Computed values

## second intermediate in the aqueous cleavage of the Si-P bond of SiH2(OH)-PH2 (a cluster model of phosphorus-doped silicon) by OH⁻, 3 further explicit waters, etchant at 1 mol/L, associative path; at this point: with the bond broken and a new group on the center
B3LYP-D4/C-PCM results
Si-P distance (bond to the leaving group): 4.017 Å

## first transition state in the aqueous oxidation of the Si-P bond of SiH2(OH)-PH2 (a cluster model of phosphorus-doped silicon) by peracetic acid, 3 further explicit waters, etchant at 1 mol/L, multistep oxidation; at this point: P-O forms and O-O breaks
B3LYP-D4/C-PCM results
Si-P distance (bond to the leaving group): 2.277 Å
magnitude of the imaginary frequency: 488 cm-1